Simulation summary

Task: estimate the r²SCAN result for Ag2CaBa2S4 in C2/m, no. 12.
Answer: m_h* (harmonic average over directions) 0.656 m_0

Q: What does r2SCAN+rVV10 give for a nanosheet of SnMgSi2O6 in R3, no. 146 (2 layers) (remark: doubtful)?
A: The m_h* (harmonic average over directions) is 8.252 m_0.

Task: estimate the r²SCAN result for Cd3CaO2S2 in Pmm2, no. 25.
Answer: m_h* (harmonic average over directions) 0.774 m_0

Task: estimate the N12-SX result for K4TlInCl6 in C2/m (remark: doubtful).
Answer: m_h* (harmonic average over directions) 1.173 m_0

Q: What does SCAN+rVV10 give for La6AgAuO12 in C2/m (remark: doubtful)?
A: The m_h* (harmonic average over directions) is 2.045 m_0.

Task: estimate the rVV10 result for TiHf3S8 in R-3m, no. 166.
Answer: m_h* (harmonic average over directions) 0.701 m_0, G_H 18.56 GPa, Young's modulus (Voigt–Reuss–Hill average) 48.09 GPa, elastic stiffness constant C11 136.2 GPa and elastic stiffness constant C12 27.86 GPa

Task: estimate the rVV10 result for a nanosheet of Bi2Sb4S3Te6 in Cm, no. 8 (1 layer).
Answer: m_h* (harmonic average over directions) 0.296 m_0

Q: What does LDA give for a nanosheet of MoSSe in Pnnm, no. 58 (3 layers)?
A: The m_h* (harmonic average over directions) is 1.070 m_0.